DFT results

formula; space group; case; functional; remark; result
ScOI (scandium oxyiodide); C2/m; -; HSE06+D3(BJ); -; volume 21.3 Å^3/atom
Zr2TaC2N; I4/mmm; -; DFT (PBEsol); -; "C33 622.7 GPa; C44 169.8 GPa; unscreened plasma energy averaged over polarisation directions 6.204 eV; in-plane Drude plasma frequency 6.338 eV; bare c-axis plasma frequency ωp,c 5.927 eV; (ρλ)_avg over directions 10.46 10⁻¹⁶ Ω m²"
Ba3Sb2O8; R-3m; +2.4% biaxial strain in the (0001) plane, other dimensions held; PBEsol+D3; -; "strain energy 9.161 meV/atom; average in-plane stress (tensile positive) 3.396 GPa"
ZrCr₅Ga₂ intermetallic; P4̄m2; -; SOGGA11; -; ΔHf 0.01 eV atom⁻¹
BaPbHf₂O₆ (barium lead hafnium oxide); Cm; -; r2SCAN+rVV10; doubtful; hole eff. mass (directional harmonic avg.) 3.748 m_0
ScPt₆Zn intermetallic; P4/mmm; -; PET-OMat-S (machine-learned potential); -; "arithmetic mean of the Voigt and Reuss shear moduli 69.85 GPa; isotropic Young's modulus in the Voigt–Reuss–Hill (VRH) scheme 187.6 GPa; C11 257.9 GPa; C12 165.2 GPa; C13 172.0 GPa; C33 260.0 GPa"
ordered In₀.₆Ga₀.₄As₀.₈Sb₀.₂; R3m; -; PET-OMAD-S (machine-learned potential); without LO-TO splitting; highest optical phonon frequency at Γ 248 cm^-1
ScIr₂Ga intermetallic; Fm3̄m; +1% biaxial strain in the (110) plane; DFT (PBEsol); without LO-TO splitting; highest optical phonon frequency at Γ 288 cm^-1
SnSi7; P-4m2; -; r2SCAN meta-GGA; -; "lowest zone-center optical phonon frequency (negative if imaginary) 82.75 cm^-1; mean κ_lat (T = 300 K) 48.15 W/mK; lattice contribution to the thermal conductivity normal to the c axis at room temperature 57.86 W/mK; lattice contribution to the c-axis thermal conductivity at room temperature 28.74 W/mK; isotopically pure lattice thermal conductivity κ_pure at room temperature, averaged over x, y and z 52.52 W/mK"
Au3Sn6BiSb2; C2/m; -1.5% uniaxial strain along [001]; PET-OMat-S (machine-learned potential); -; volume 26.7 Å^3/atom
InSb₂GaAlAs₅; Cm; -; DFT (PBEsol); -; ω_max(Γ) of the simulation cell 333.6 cm^-1
RbLiZnO₂ (rubidium lithium zinc oxide); P3m1; -; r2SCAN meta-GGA; -; "mass density 4.680 g/cm³; average nearest-neighbour interatomic distance 2.148 Å; cell parameter a 3.392 Å; unit cell dimension c 6.757 Å; ⟨dNN⟩ (Rb site, 18-fold coordination) 3.171 Å"
Na₂MnGeS₄; I4̄; -; r2SCAN+rVV10; -; magnetic moment per atom 0.00 Bohr magnetons per atom
CuAlSSe; I2₁2₁2₁; -; HSE06 hybrid DFT; -; theoretical band gap 2.63 eV
Hf3TaBi2P2; P3m1; -; PET-OMAD-S (machine-learned potential); -; "C44 103.5 GPa; ν (Hill average) 0.303; aggregate compressional wave velocity VP 4.035 km/s; aggregate shear-wave velocity VS 2.144 km/s; elastic Debye temperature θD 261.6 K"
ordered Mg₀.₅Hg₀.₅S; P4̄m2; at 4 GPa; PBE0@PBE; -; theoretical band gap 3.00 eV
ordered ZnS₀.₄Se₀.₆; Imm2; +2.4% uniaxial strain along [010], other dimensions held; Stillinger-Weber (force field); -; "strain energy 4.629 meV/atom; uniaxial tensile stress (negative in compression) 2.859 GPa"
Ti₂GaSn intermetallic; I4̄m2; -; HSE06 hybrid DFT; -; volume 17.4 Å^3/atom
B7P3As2Sb2; R3m; -; PET-OMat-S (machine-learned potential); without LO-TO splitting; highest optical phonon frequency at Γ 770 cm^-1
Lu₂RuNi₃ intermetallic; R3̄m; -2.4% biaxial strain in the (10-10) plane; PET-OMat-S (machine-learned potential); -; lowest zone-center optical phonon frequency (negative if imaginary) 96.00 cm^-1
CaLu2Au3; P4/mmm; -; HSE06 hybrid DFT; doubtful: it includes the strain energy of another functional's geometry; ΔHf -0.84 eV atom⁻¹
CdIn₂O₄ (cadmium indate); P4̄2m; -; HSEsol; -; theoretical band gap 2.06 eV
ScPdCuSn intermetallic; F4̄3m; -; r2SCAN meta-GGA; -; volume 16.9 Å^3/atom
ordered YOBr₀.₅I₀.₅; P4mm; -; r2SCAN+D3(BJ); -; conduction-band effective mass 1.75 m_0
Zr₂CuPdAl₂ intermetallic; C2/m; -; SevenNet-l3i5 (machine-learned potential); -; volume 16.9 Å^3/atom
Sb₂S₅ (diantimony pentasulfide); C2/c; -; r2SCAN meta-GGA; -; conduction-band effective mass 0.18 m_0
MgAl₂HfO₆ (magnesium aluminum hafnium oxide); R3; -; MACE-MPA-0 (machine-learned potential); -; "arithmetic mean of the Voigt and Reuss shear moduli 93.02 GPa; isotropic Young's modulus in the Voigt–Reuss–Hill (VRH) scheme 235.6 GPa; C11 337.1 GPa; C12 139.7 GPa; C13 82.03 GPa; C33 259.0 GPa"
SrCu₂Ga₃ intermetallic; P6/mmm; on the lattice of SrPd2Ga3; r2SCAN meta-GGA; -; c-axis resistivity scaling figure of merit (ρ0λ) 13.02 10⁻¹⁶ Ω m²
Y₃Au₂Ga intermetallic; P4/mmm; -; DFT-LDA; -; ΔHf -0.81 eV atom⁻¹
hexagonal ditantalum nitride; P3̄1m; -; LAK; -; average DOS within approximately ±0.2 eV of the Fermi level 0.303 states/eV per atom
TlSbBr₆; C2/m; -; r2SCAN meta-GGA; -; elastic Debye temperature θD 87.89 K
CaAl₂Se₄ (calcium aluminum selenide); I422; -; r2SCAN+D3(BJ)-ATM; -; static dielectric constant 12.8